We ran hybrid DFT (HSE06) on a neutral Cs vacancy in Cs2Hg3I8 in Cm (26-atom cell, from the pure elements) (remark: doubtful: it includes the strain energy of another functional's geometry) and found that its defect formation enthalpy ΔHf is 4.9 eV.

When the neutral As self-interstitial in monoclinic GaAl3As4 (gallium aluminum arsenide) in Cm (32-atom cell, from the pure elements) is calculated with DFT (r2SCAN), the defect formation enthalpy ΔHf is 3.7 eV.

When a neutral B interstitial in Hf5Ru6Sn in Immm (24-atom cell, from the pure elements) is calculated with hybrid DFT (HSE06) (remark: doubtful: it includes the strain energy of another functional's geometry), the defect formation enthalpy ΔHf is 2.1 eV.

When a neutral Mn vacancy in hexagonal Nb-Mn-Rh compound Nb2Mn3Rh in P6_3/mmc (36-atom cell, from the pure elements) is calculated with hybrid DFT (HSE06) (remark: doubtful: it includes the strain energy of another functional's geometry), the defect formation enthalpy ΔHf is 0.6 eV.

When a neutral N vacancy (next to 3 Al and 1 Y) in tetragonal YGaAl6N8 (yttrium gallium aluminum nitride) in P-42m (32-atom cell, from the pure elements) is calculated with hybrid DFT (HSE06) (remark: doubtful: it includes the strain energy of another functional's geometry), the defect formation enthalpy ΔHf is 4.7 eV.

When the neutral Se self-interstitial in trigonal SSe7Sn2Ti2 in P3m1 (36-atom cell, from the pure elements) is calculated with PET-OMat-S (machine-learned potential) (remark: doubtful: it includes the strain energy of another functional's geometry), the defect formation enthalpy ΔHf is 1.4 eV.

We ran DFT (r2SCAN) on a neutral W vacancy (next to 3 Mo, 2 Nb and 3 W) in trigonal Nb-W-Mo compound NbW4Mo in P3m1 (36-atom cell, from the pure elements) (remark: doubtful) and found that its defect formation enthalpy ΔHf is 3.6 eV.

We ran hybrid DFT (HSE06) on neutral Cu on the Ga site (5-fold site) in tetragonal Y-Pd-Cu-Ga compound Y2Pd4CuGa3 in P-4m2 (40-atom cell, from the pure elements) (remark: doubtful: it includes the strain energy of another functional's geometry) and found that its defect formation enthalpy ΔHf is 1.3 eV.

When a neutral S vacancy (next to 3 La) in orthorhombic BaLa2S4 (barium lanthanum sulfide) in Cmcm (28-atom cell, from the pure elements) is calculated with WC (remark: doubtful: it includes the strain energy of another functional's geometry), the defect formation enthalpy ΔHf is 4.6 eV.

When a neutral Cu vacancy (6-fold site) in rhombohedral La-Ni-Cu compound LaNiCu2 in R3m (32-atom cell, from the pure elements) is calculated with DFT (r2SCAN), the defect formation enthalpy ΔHf is 1.4 eV.

When a neutral Zr vacancy in rhombohedral Zr3N (zirconium nitride) in R-3c (32-atom cell, N-rich) is calculated with DFT (PBEsol), the defect formation enthalpy ΔHf is 2.4 eV.

We ran DFT (r2SCAN) on neutral H in an interstitial position in tetragonal Ba-Ga compound Ba4Ga in I4/m (25-atom cell, Ga-rich) and found that its defect formation enthalpy ΔHf is -0.7 eV.

We ran PET-OMAD-S (machine-learned potential) on a neutral N vacancy (next to 3 Ta and 3 W) in trigonal CN2Ta2W in P3m1 (24-atom cell, from the pure elements) and found that its defect formation enthalpy ΔHf is 3.4 eV.

We ran DFT (LDA) on neutral Sc on the Ga site in orthorhombic Sc-Ga-Sn compound Sc5Ga2Sn in Fmmm (32-atom cell, from the pure elements) (remark: doubtful: it includes the strain energy of another functional's geometry) and found that its defect formation enthalpy ΔHf is 2.5 eV.

We ran DFT (LDA) on a neutral P interstitial in Al7P2As5 in I-4m2 (70-atom cell, from the pure elements) (remark: doubtful: it includes the strain energy of another functional's geometry) and found that its defect formation enthalpy ΔHf is 2.6 eV.

We ran DFT (r2SCAN) on a neutral K vacancy (site 2 of 2) in trigonal K4Hf5O12 (potassium hafnium oxide) in P-3m1 (42-atom cell, from the pure elements) and found that its defect formation enthalpy ΔHf is 4.8 eV.

When the neutral Se self-interstitial in tetragonal HfTaSe (hafnium tantalum selenide) in P4/nmm (24-atom cell, from the pure elements) is calculated with r²SCAN+D3(BJ), the defect formation enthalpy ΔHf is 2.3 eV.

When the neutral S self-interstitial in triclinic Pt4S2Se3Te3 in P1 (24-atom cell, from the pure elements) is calculated with rVV10, the defect formation enthalpy ΔHf is 1.0 eV.

When neutral H in an interstitial position in tetragonal RuIrO4 (ruthenium iridium oxide) in I4_1md (24-atom cell, from the pure elements) is calculated with DFT (r2SCAN), the defect formation enthalpy ΔHf is 0.0 eV.

We ran DFT (PBEsol) on a neutral Al vacancy in CaMgAl4 in F-43m (48-atom cell, from the pure elements) (remark: doubtful) and found that its defect formation enthalpy ΔHf is 0.9 eV.

We ran rVV10 on a neutral S vacancy (site 2 of 6) in monoclinic NbS6Te2W3 in Cm (24-atom cell, from the pure elements) and found that its defect formation enthalpy ΔHf is 3.2 eV.

We ran PET-OMat-S (machine-learned potential) on a neutral Ba vacancy in tetragonal Ba-Ag-In-Al compound Ba2Ag3InAl4 in P-4m2 (30-atom cell, from the pure elements) and found that its defect formation enthalpy ΔHf is 2.8 eV.

We ran PET-MAD-S 1.6+D3(BJ) (machine-learned potential) on a neutral Pt vacancy (next to 3 S and 3 Se) in monoclinic Pt3S4Se4Sn in Cm (36-atom cell, from the pure elements) (remark: doubtful: the cell, or its vacuum, may be too small for this result) and found that its defect formation enthalpy ΔHf is 3.5 eV.

We ran hybrid DFT (HSE06) on a neutral Zn vacancy in tetragonal V-Co-Zn compound V2Co2Zn in P4/mbm (30-atom cell, from the pure elements) (remark: doubtful: it includes the strain energy of another functional's geometry) and found that its defect formation enthalpy ΔHf is 2.3 eV.